{"formula": "interstitial O near the interface of amorphous Al2O3 on bixbyite In2O3(001)", "case": "7.5 Å into the bixbyite In2O3 from interface 1, bonded to 1 In + 2 O at charge +2, bonded to 4 In at charge -2", "xc": "r²SCAN", "remark": "one site in one model; a metastable level in HSE06; the defect moves or rebonds away from this site; its depth differs with its charge; the same calculation in HSE06 missed its lab check", "EV-referenced ε(-1/-2) of bixbyite In2O3 [eV]": 1.37}